Computed values

According to B3LYP-D4/C-PCM with 12 explicit outer waters, the [Hg(C₂H₈N₂)₂]2+ cation in aqueous media (roughly tetrahedral, singlet, ligand bound by 4 amine N; ligand, in any protonation state: ethylenediamine) has a mean Hg–N_amine distance of 2.323 angstrom, a number of solute–outer water hydrogen bonds with the solute as donor of 6 and a number of hydrogen bonds donated to the solute by outer-shell water molecules of 0.00.